Formula & Symmetry & Case & Method & Remark & Result \\
\hline
MgCdZn2O4 & C2 & C2 order & DFT-PBE & doubtful: it relaxed to a cell whose proportions differ from the given one's by over 8% & hole mass (harmonic mean over directions) 0.700 m_e; energy relative to the Amm2 order -13.18 meV/atom \\
Ta3NbO10 & Amm2 & -3.6% biaxial strain in the (001) plane & DFT-PBE & doubtful & hole mass (harmonic mean over directions) 2.002 m_e \\
Y2CdZrO6 & P2_1/c & - & DFT-PBE & doubtful & hole mass (harmonic mean over directions) 1.290 m_e \\
SnBiSbTe4 & - & freestanding sheet, +1% uniaxial strain in its plane, at right angles to a shortest lattice vector & DFT-PBE & - & hole mass (harmonic mean over directions) 0.760 m_e; energy relative to the unstrained cell 0.517 meV/atom; uniaxial stress, positive in tension 0.700 N/m \\
YSc2InN4 & I-4m2 & - & DFT-PBEsol & - & hole mass (harmonic mean over directions) 0.394 m_e; shear modulus (Hill average) 125.8 GPa; Young's modulus (Hill average) 308.6 GPa; elastic constant C11 337.7 GPa; elastic constant C12 109.8 GPa \\
ScSn2TaO6 & Amm2 & - & TPSS & - & hole mass (harmonic mean over directions) 0.558 m_e \\
magnesium metastannate (MgSnO3) & R32 & - & PBE+D3 & doubtful & hole mass (harmonic mean over directions) 2.274 m_e \\
Cs3KAg2As2 & Pm & - & RPBE & doubtful & hole mass (harmonic mean over directions) 1.838 m_e \\
BaSrZr2O6 & P4/mmm & +1.2% biaxial strain in the (001) plane & DFT (LDA) & doubtful & hole mass (harmonic mean over directions) 1.237 m_e \\
RbAgO & I4/mmm & -1% biaxial strain in the (100) plane & DFT-PBEsol & doubtful & hole mass (harmonic mean over directions) 3.570 m_e \\
Mo2SSe3 & P3m1 & +2% biaxial strain in the (0001) plane, other dimensions held & PBE+D3(BJ) & - & hole mass (harmonic mean over directions) 0.792 m_e; energy relative to the unstrained cell 10.89 meV/atom; mean in-plane stress, positive in tension 4.496 GPa \\
BaPb2Ti3O9 & Cmmm & - & DFT-PBE & - & hole mass (harmonic mean over directions) 0.653 m_e \\
Al5PAs4 & R3m & +1% biaxial strain in the (0001) plane & revTPSS & - & hole mass (harmonic mean over directions) 0.279 m_e; energy relative to the unstrained cell 2.275 meV/atom; mean in-plane stress, positive in tension 1.613 GPa \\
SnSiS4 & P2 & - & DFT-PBE & doubtful & hole mass (harmonic mean over directions) 1.464 m_e \\
Sn3PO4F3 & R3 & +1.6% uniaxial strain along [1-100] & LAK & doubtful & hole mass (harmonic mean over directions) 5.094 m_e \\
aluminum hydride (AlH3) & R-3c & -1.6% biaxial strain in the (0001) plane & DFT (r2SCAN) & doubtful & hole mass (harmonic mean over directions) 1.732 m_e \\
zircon-type hafnium silicate & - & - & DFT-PBEsol & - & hole mass (harmonic mean over directions) 2.401 m_e \\
BaCaF2Cl2 & R-3m & - & DFT-PBE & doubtful & hole mass (harmonic mean over directions) 4.375 m_e \\
Hf2SnSiO8 & I-4m2 & -3% biaxial strain in the (001) plane & DFT-PBE & - & hole mass (harmonic mean over directions) 1.442 m_e; energy relative to the unstrained cell 25.44 meV/atom; mean in-plane stress, positive in tension -11.38 GPa \\
boron nitride (BN) & Fmm2 & -2% uniaxial strain along [010] & GFN1-xTB (tight binding) & doubtful & hole mass (harmonic mean over directions) 1.368 m_e \\
Li2TaNbO6 & R-3 & -0.8% biaxial strain in the (0001) plane & TPSS & - & hole mass (harmonic mean over directions) 1.664 m_e \\
InGa2Al2As5 & Cm & - & DFT (LDA) & - & hole mass (harmonic mean over directions) 0.126 m_e \\
scandium niobate (ScNbO4) & Cmmm & +3.6% shear strain between [100] and [001] & DFT-PBE & - & hole mass (harmonic mean over directions) 2.038 m_e \\
Cd3ZnSe4 & P3m1 & - & DFT-PBEsol & - & hole mass (harmonic mean over directions) 0.171 m_e \\
CaFCl & P4/nmm & -0.75% biaxial strain in the (001) plane & DFT (LDA) & doubtful & hole mass (harmonic mean over directions) 1.284 m_e \\
HfZrSe4 & - & sheet & DFT-PBEsol & - & hole mass (harmonic mean over directions) 0.161 m_e \\
ScIn2AlO6 & P-6m2 & - & DFT (r2SCAN) & doubtful & hole mass (harmonic mean over directions) 2.529 m_e \\
GeSi7C8 & P3m1 & -0.75% uniaxial strain along [0001] & DFT-PBE & - & hole mass (harmonic mean over directions) 0.634 m_e; energy relative to the unstrained cell 0.999 meV/atom; uniaxial stress, positive in tension -3.902 GPa \\
Y6InGaN8 & C2/m & - & DFT-PBE & - & hole mass (harmonic mean over directions) 0.643 m_e \\
Zn2InAlO5 & P63/mmc & - & DFT (r2SCAN) & - & hole mass (harmonic mean over directions) 1.314 m_e \\
CsSnClI2 & Pmmm & -1.5% uniaxial strain along [010], other dimensions held & PBE+D3(BJ) & - & hole mass (harmonic mean over directions) 0.333 m_e; energy relative to the unstrained cell 1.787 meV/atom; uniaxial stress, positive in tension -0.980 GPa \\
BiPb2TaO6 & Pmm2 & - & DFT-PBE & - & hole mass (harmonic mean over directions) 1.280 m_e \\